Simulation summary

Ge7C (space group Imm2), neutral missing Ge atom (VGe) (site 7 of 7), 32-atom cell, Ge-rich
functional: PBEsol
remark: doubtful
E_form: 0.97 eV

RhCuSiS4 (space group Imma), neutral Si interstitial (Si_i), 56-atom cell, from the pure elements
functional: PBEsol
E_form: 2.71 eV

In2Ga2PSb3 (space group Cm), neutral P-on-Sb antisite (site 6 of 6), 48-atom cell, from the pure elements
functional: LDA
remark: doubtful: it includes the strain energy of another functional's geometry
E_form: 0.19 eV

SnHgRbCs (space group Amm2), neutral Cs on the Rb site (CsRb), 32-atom cell, from the pure elements
functional: HSE06
remark: doubtful: it includes the strain energy of another functional's geometry
E_form: -0.05 eV

SnZn5La2 (space group P21/m), neutral La interstitial (La_i), 32-atom cell, from the pure elements
functional: MACE-MPA-0 (machine-learned potential)
E_form: 0.71 eV

Al3Co2RhHf3 (space group P31m), neutral missing Al atom (VAl), 27-atom cell, from the pure elements
functional: AM05
remark: doubtful: it includes the strain energy of another functional's geometry
E_form: 2.64 eV

Mo2Ta2S3Se5 (space group P3m1), neutral Ta on the Mo site (TaMo) (site 2 of 2), 36-atom cell, from the pure elements
functional: r²SCAN+rVV10
E_form: -0.40 eV

AlRuCrHf (space group F-43m), neutral missing Ru atom (VRu), 32-atom cell, from the pure elements
functional: r2SCAN
E_form: 3.26 eV

Al2S2Se (space group I41md), neutral S on the Se site (SSe), 40-atom cell, from the pure elements
functional: HSE06
E_form: -0.24 eV

Ga3In5Ba2 (space group P-4m2), neutral missing Ga atom (VGa) (4-fold site), 30-atom cell, from the pure elements
functional: PET-OMAD-S (machine-learned potential)
E_form: 0.63 eV

SnZr5Sb2 (space group C2/c), neutral interstitial H (H_i), 32-atom cell, from the pure elements
functional: PBEsol
E_form: -0.18 eV

Th3Pt4 (space group R-3), neutral Pt vacancy (site 3 of 3), 28-atom cell, Th-rich
functional: HSE06
remark: doubtful: it includes the strain energy of another functional's geometry
E_form: 0.30 eV

Zn4Se3Te (space group Pmm2), neutral Te vacancy, 32-atom cell, from the pure elements
functional: MACE-MPA-0+D3(BJ) (machine-learned potential)
E_form: 1.95 eV

Cs2N3Br (space group P4/mbm), neutral missing N atom (VN) (2-fold site), 24-atom cell, from the pure elements
functional: r2SCAN
E_form: 0.53 eV

Rh4WMg3 (space group I4/mmm), neutral Rh on the W site (RhW), 32-atom cell, from the pure elements
functional: PBEsol
E_form: 0.92 eV

AgPt4Ca (space group F-43m), neutral interstitial H (H_i), 24-atom cell, from the pure elements
functional: r2SCAN
E_form: 0.34 eV